compound  space group  system  theory  remark  result
hafnium diboride  P6/mmm  V_B–N complex, nitrogen with 2 B in its first coordination shell  PBEsol on rescaled r²SCAN geometries  not checked against measurements  ZPE-uncorrected E_bind(N_i–vacancy) with attraction taken as positive 3.14 eV; energy released when the vacancy captures an interstitial N atom (positive if exothermic, with r²SCAN zero-point correction) 3.18 eV
gaseous Hf(O)H  -  name: hydridooxohafnium  G0W0@ωB97X-D3(BJ)//ωB97X-D3(BJ)  not checked against measurements  BE of occupied level 7 (levels counted from the highest, degeneracies grouped) 26.2 eV
palladium  Fm-3m  under uniaxial tension along [111], all other stress components relaxed  RPBE  past the first instability in r2SCAN  true tensile stress at 10% strain 12.4 GPa; true tensile stress at 12.5% strain 14.5 GPa; true tensile stress at 15% strain 16.2 GPa; true tensile stress at 17.5% strain 17.4 GPa; true tensile stress at 20% strain 18.2 GPa; true tensile stress at 22.5% strain 18.7 GPa
Ta4N5  I4/m  Sn on N's site, the lowest of the inequivalent sites, rich limits set by the pure elements or spontaneous vacancies, ignoring other compounds  PBEsol on r²SCAN geometries  not checked against measurements  Sn impurity formation energy in the Ta-rich limit, referenced to bulk Sn 4.66 eV; Sn impurity formation energy in the N-rich limit, referenced to bulk Sn 6.93 eV